DFT-r2SCAN run on LaYW2N6 (Amm2) finished: D_calc = 7.794 g cm⁻³, mean nearest-neighbor separation = 1.969 Å, unit-cell parameter a = 6.174 Å, unit cell dimension b = 3.482 Å, c = 13.47 Å, average distance d_avg from Y to the 7 nearest atoms = 2.465 Å
optPBE-vdW run on Cs2AgTaSe4 (Fddd), +2% uniaxial strain along [010] finished: strain energy = 0.649 meV atom⁻¹, longitudinal stress in uniaxial tension (+) or compression (−) = 0.305 GPa
DFT-r2SCAN run on K2CdBr2Cl2 (C2/m), -2.25% biaxial strain in the (001) plane finished: cell volume per atom = 29.9 Å^3/atom
DFT-HSE06 run on Ba2SrSeO6 (Fm-3m) finished: formation energy from the elements = -2.14 eV/atom
r2SCAN+SOC run on ordered ZnS0.25Se0.25Te0.5 (R3m) (remark: doubtful: it includes the strain energy of another functional's geometry) finished: formation energy from the elements = -0.68 eV/atom
MN12-SX run on NiAu7 (Fm-3m) finished: theoretical energy gap = 0.00 eV
MS-B86bl run on Sr2Pd3In (R-3m), on the lattice of Ca2Pd3In finished: density of states within about 0.2 eV of the Fermi energy = 0.411 states/eV per atom
PET-OMAD-S (machine-learned potential) run on Mg6GeO8 (Fm-3m) finished: bulk elastic modulus = 142 GPa
DFT-HSE06 run on Sr4Sb2O (I4mm), +2.4% biaxial strain in the (001) plane, other dimensions held finished: theoretical minimum vertical band gap = 1.801 eV
DFT-HSE06 run on MgNi2Ga (P4/mmm) finished: density of states within about 0.2 eV of the Fermi energy = 0.457 states/eV per atom, ⟨vF⟩ = 5.666 10⁵ m/s
DFT-PBEsol run on In2SeCl4 (I4/mmm) finished: cell volume per atom = 29.4 Å^3/atom
HSE12s run on YPdAuAg (I-4m2) finished: density of states within about 0.2 eV of the Fermi energy = 0.428 states/eV per atom, ⟨vF⟩ = 5.546 10⁵ m/s
DFT-PBEsol run on Ba2V3O9 (P21), -0.5% biaxial strain in the (001) plane (remark: without LO-TO splitting) finished: ω_max(Γ) = 916 cm^-1
DFT-PBEsol run on Ba2CdWO6 (I4/m) finished: GH = 41.48 GPa, Young's modulus (Voigt–Reuss–Hill average) = 112.6 GPa, elastic stiffness coefficient c11 = 198.2 GPa, elastic stiffness coefficient c12 = 87.82 GPa, elastic stiffness coefficient c13 = 100.2 GPa
DFT-r2SCAN run on CaPtH4 (Immm) finished: electron effective mass m* = 0.27 m₀
DD-PBE0+SOC run on ordered Rb0.5Cs0.5ZnAs (P-3m1) finished: theoretical energy gap = 0.74 eV
DFT-r2SCAN run on Mg4AuAg2 (R-3m) finished: cell volume per atom = 19.6 Å^3/atom
rVV10 run on TiPt2S2Se4 (P3m1), -1% biaxial strain in the (0001) plane (remark: without LO-TO splitting) finished: ω_max(Γ) = 307 cm^-1
PET-MAD-S 1.6 (machine-learned potential) run on half-Heusler MgPtSn finished: formation energy from the elements = -0.73 eV/atom
MACE-MPA-0 (machine-learned potential) run on Ta2Nb4C3N3 (P3m1) (remark: without LO-TO splitting) finished: ω_max(Γ) = 645 cm^-1
optB88-vdW run on LiCuZnSnS2Se2 (P1) finished: theoretical energy gap = 0.35 eV
DFT (LDA) run on In2GaTe2Se (P-3m1) finished: formation energy from the elements = -0.32 eV/atom
DFT-HSE06 run on InGa3Al2P6 (Pmm2) finished: theoretical energy gap = 2.08 eV
DFT-HSE06 run on ordered Cd0.8Zn0.2Se (I-4m2) finished: lowest zone-center optical phonon frequency (negative if imaginary) = 37.02 cm^-1
DFT-HSE06 run on ScGa4AlP6 (P3m1) finished: theoretical minimum vertical band gap = 2.518 eV
r2SCAN+D3(BJ) run on AlTe (aluminium monotelluride) (F-43m) finished: cell volume per atom = 33.7 Å^3/atom
G0W0+BSE run on zinc-blende aluminium nitride, +4.5% uniaxial strain along [001] finished: n at 589 nm including e–h interaction = 2.192 [measured: unstrained AlN (wurtzite, P63mc): refractive index = 2.2 (300 K)]
DFT (LDA) run on AuRhIn2 (P4/mmm) finished: formation energy from the elements = -0.23 eV/atom
DFT-PBEsol run on LaYCoNiSe6 (R3) finished: formation energy from the elements = -1.02 eV/atom
DFT-r2SCAN run on SnGe4C (I-4m2), +1.5% biaxial strain in the (001) plane finished: unit-cell parameter a = 3.904 Å, c = 16.54 Å, D_calc = 5.551 g cm⁻³, mean nearest-neighbor separation = 2.339 Å, smallest first-neighbour distance of carbon = 2.208 Å, d_max from C to its first coordination shell = 2.208 Å
DFT (LDA) run on WReS4 (P-6m2) (remark: doubtful: it includes the strain energy of another functional's geometry) finished: formation energy from the elements = -0.73 eV/atom
BLYP run on LaHTe2 (P21/m) (remark: doubtful) finished: hole effective mass (harmonic mean over directions) = 0.991 m₀